monoclinic K<sub>2</sub>Mn<sub>3</sub>Br<sub>8</sub> (C2/m) was studied in r2SCAN+U+rVV10, where its energy offset ΔE to the next same-spin valence band equals 0.00 eV.